ZnO, zinc–oxygen divacancy (VZn–VO), charge +2, spin 1, about Cs symmetry, nucleus: O with 4 Zn at 1.95 to 1.98 Å, 3.04 Å from the atom with the most spin, mean of 2 alike, the lower in isotropic coupling's size of 2 such by HSE06 hybrid DFT → a_iso(¹⁷O) -1.85 MHz, ¹⁷O anisotropic hfi parameter (A∥ − a)/2 -2.85 MHz, ¹⁷O quadrupolar coupling constant CQ -0.65 MHz, electric field gradient asymmetry parameter 0.18, spin density integrated over the atom's Voronoi cell 0.030 electrons, integrated s spin density inside the atomic PAW sphere 0.001 electrons
[Fe(NH₃)₅(H₂O)]²⁺(aq) + NH₃(aq) ⇌ [Fe(NH₃)₆]²⁺(aq) + H₂O by PBE0-D3(BJ)/SMD//B3LYP-D4 with no outer waters (remark: the same calculation in ωB97M-V/SMD missed its lab check; the method's mean absolute error on like measurements is 8.8 log units) → lg K for complex formation at 25 °C 1.9
monoclinic Ga₂O₃, substitutional arsenic impurity at the oxygen site (AsO), 3-fold Ga-coordinated O site, mean distance 1.91 Å, total magnetic moment 0 μB for q = +1 and 1 μB for q = 0, metastable configuration for q = +1 by DD-r²SCAN (remark: a lower electronic state was found; one charge is never the lowest (negative U); from an extrapolated curve; such values missed their lab check) → ΔE_rel at q = 0, initial geometry q = +1 2.42 eV
CCH₂OH* → CCHOH* + H* on Ru(0001) by optB88-vdW//rev-vdW-DF2 (remark: the same calculation in rev-vdW-DF2 missed its lab check) → activation energy from the adsorbed reactant 0.21 eV